DFT results

* InAl3N2As2 (space group P3m1), +1% biaxial strain in the (11-20) plane, other dimensions held: vdW-DF2 average DOS within approximately ±0.2 eV of the Fermi level 0.092 states/eV per atom, energy difference ΔE with respect to the unstrained lattice 1.956 meV per atom, avg. in-plane stress (+ = tension) 1.682 GPa
* Ga$_2$CuPd (space group P4/mmm): HSE06 average DOS within approximately ±0.2 eV of the Fermi level 0.172 states/eV per atom, average band velocity magnitude at E$_F$ 13.54 10⁵ m/s, G$_{VRH}$ 21.21 GPa, VRH-averaged elastic modulus E 60.20 GPa, c$_{11}$ 174.5 GPa, c$_{12}$ 74.00 GPa
* Hf2ZrGa3 (space group Cmmm), +0.75% biaxial strain in the (001) plane: rMS-RPBEl average DOS within approximately ±0.2 eV of the Fermi level 0.670 states/eV per atom, energy difference ΔE with respect to the unstrained lattice 1.220 meV per atom, avg. in-plane stress (+ = tension) 1.441 GPa
* AlCr$_2$B (space group P6$_3$/mmc), -1.6% uniaxial strain parallel to [11-20]: optB86b-vdW average DOS within approximately ±0.2 eV of the Fermi level 0.892 states/eV per atom
* Pt$_2$Sc$_3$ (space group P-3m1): rSCAN average DOS within approximately ±0.2 eV of the Fermi level 0.493 states/eV per atom
* LaZrPt2Ge2 (space group P-3m1): MS-B86bl average DOS within approximately ±0.2 eV of the Fermi level 0.476 states/eV per atom
* AuNbTiZr (space group P4mm): r2SCAN average DOS within approximately ±0.2 eV of the Fermi level 0.998 states/eV per atom
* CoTe (space group P63/mmc): PBEsol average DOS within approximately ±0.2 eV of the Fermi level 0.774 states/eV per atom, average band velocity magnitude at E$_F$ 3.664 10⁵ m/s, G$_{VRH}$ 59.09 GPa, VRH-averaged elastic modulus E 154.8 GPa, c$_{11}$ 219.8 GPa, c$_{12}$ 99.67 GPa
* NiPtCo$_2$Cu$_2$ (space group P4/mmm): r2SCAN+rVV10 average DOS within approximately ±0.2 eV of the Fermi level 0.708 states/eV per atom, spin polarization around the Fermi energy -53.50 %, highest spin moment of any atom 2.023 Bohr magnetons
* BiHfTi$_2$ (space group P4/mmm), in the Ti$_2$TaBi lattice: PBEsol average DOS within approximately ±0.2 eV of the Fermi level 1.104 states/eV per atom, average band velocity magnitude at E$_F$ 2.343 10⁵ m/s
* PtAg (space group P-3m1), on the lattice of AuAg: r2SCAN+SOC average DOS within approximately ±0.2 eV of the Fermi level 0.696 states/eV per atom, average band velocity magnitude at E$_F$ 4.673 10⁵ m/s
* Ga$_3$La$_2$Sc (space group P4/mmm): WC average DOS within approximately ±0.2 eV of the Fermi level 0.611 states/eV per atom
* Ga$_4$NP$_2$Sb (space group P3m1), +2% uniaxial deformation along [1-100], cell otherwise fixed: HISS average DOS within approximately ±0.2 eV of the Fermi level 0.069 states/eV per atom, energy difference ΔE with respect to the unstrained lattice 2.364 meV per atom, axial stress under uniaxial loading (tensile positive) 1.344 GPa
* Nb3Ta2Mo2 (space group R-3m): HSE06 average DOS within approximately ±0.2 eV of the Fermi level 0.790 states/eV per atom
* PdYAs (space group P-6m2): WC average DOS within approximately ±0.2 eV of the Fermi level 0.402 states/eV per atom, average band velocity magnitude at E$_F$ 4.867 10⁵ m/s
* ditantalum silicide (space group I4/mcm), +2.4% uniaxial strain parallel to [100]: HISS average DOS within approximately ±0.2 eV of the Fermi level 0.338 states/eV per atom, energy difference ΔE with respect to the unstrained lattice 7.102 meV per atom, axial stress under uniaxial loading (tensile positive) 6.207 GPa
* GaNiFeMn (space group F-43m): WC average DOS within approximately ±0.2 eV of the Fermi level 0.627 states/eV per atom, average band velocity magnitude at E$_F$ 1.628 10⁵ m/s, spin polarization around the Fermi energy 84.62 %, highest spin moment of any atom 2.705 Bohr magnetons
* V6GaSb (space group Pm-3), on the lattice of V6SnSb: r2SCAN average DOS within approximately ±0.2 eV of the Fermi level 1.494 states/eV per atom
* Rh$_2$Zn (space group Fd-3m): r2SCAN average DOS within approximately ±0.2 eV of the Fermi level 0.996 states/eV per atom
* Ba2SrNa (space group Pmmm): LDA average DOS within approximately ±0.2 eV of the Fermi level 1.145 states/eV per atom, average band velocity magnitude at E$_F$ 2.937 10⁵ m/s
* RuPt2Al4 (space group R-3m), +1% uniaxial strain along [0001]: r2SCAN+SOC average DOS within approximately ±0.2 eV of the Fermi level 0.255 states/eV per atom
* NbZrGe2As2 (space group P4mm), on the lattice of HfZrGe2As2: OFR2 average DOS within approximately ±0.2 eV of the Fermi level 0.269 states/eV per atom
* Hf4RhZn (space group P4/mmm), +2% biaxial strain in the (001) plane: WC average DOS within approximately ±0.2 eV of the Fermi level 0.626 states/eV per atom
* CuGePS (space group R3m), under +2.25% shear between [1-100] and [11-20]: PBEsol average DOS within approximately ±0.2 eV of the Fermi level 0.088 states/eV per atom, energy difference ΔE with respect to the unstrained lattice 1.035 meV per atom, shear stress 0.820 GPa
* AgPdMg$_2$ (space group Fm-3m): PBEsol average DOS within approximately ±0.2 eV of the Fermi level 0.328 states/eV per atom, average band velocity magnitude at E$_F$ 10.89 10⁵ m/s, G$_{VRH}$ 31.95 GPa, VRH-averaged elastic modulus E 85.52 GPa, c$_{11}$ 105.2 GPa, c$_{12}$ 79.82 GPa
* Fe$_2$YP$_2$ (space group I4/mmm): HSE12s average DOS within approximately ±0.2 eV of the Fermi level 0.227 states/eV per atom
* Pd$_2$Ta (space group Cmcm), (001) plane strained biaxially by -0.8%: HSE06 average DOS within approximately ±0.2 eV of the Fermi level 0.324 states/eV per atom
* Al$_2$Mn (space group P4/mmm), in the MnGa$_2$ lattice: LDA average DOS within approximately ±0.2 eV of the Fermi level 0.872 states/eV per atom, average band velocity magnitude at E$_F$ 2.820 10⁵ m/s, spin polarization around the Fermi energy 31.06 %, highest spin moment of any atom 0.594 Bohr magnetons
* PdPtHf$_4$ (space group P4/mmm), -1.2% uniaxial strain parallel to [001]: LDA average DOS within approximately ±0.2 eV of the Fermi level 0.545 states/eV per atom
* CoHf$_2$ (space group P-3m1), in the Hf$_2$Ru lattice: r2SCAN average DOS within approximately ±0.2 eV of the Fermi level 1.442 states/eV per atom
* SnCdRhRu (space group F-43m), in the RuRhZnSn lattice: PBEsol average DOS within approximately ±0.2 eV of the Fermi level 0.310 states/eV per atom, average band velocity magnitude at E$_F$ 7.206 10⁵ m/s
* InAu$_2$SnSb$_2$ (space group P-4m2): PBEsol (remark: doubtful) average DOS within approximately ±0.2 eV of the Fermi level 0.530 states/eV per atom